Calculated properties

Compound, Theory, Minimum adsorbate–surface N–Si distance [Å], C-N bond length of the adsorbed species [Å], N-Si bond length of the adsorbed species [Å], Length of the longest Si-I bond within the adsorbed species [Å]
SiI3N(CH3)2 adsorbed on Si-terminated tetragonal WSi2(112), rev-vdW-DF2, 2.15, 1.50, 1.84, 2.48